Crystal, Symmetry, Case, Method, Result
Ti2Si2O7, C2/m, uniaxial strain ∥ [010]: +1.5%, PBEsol, lattice parameter a 6.311 Å; unit cell dimension b 8.196 Å; c lattice constant 4.771 Å; crystal density 3.629 g/cm³; mean distance to the closest neighbouring atom 1.702 Å; shortest Ti nearest-neighbour distance 2.022 Å
FeMnGe, Pmmn, -, LDA, volume per atom 12.1 Å³/atom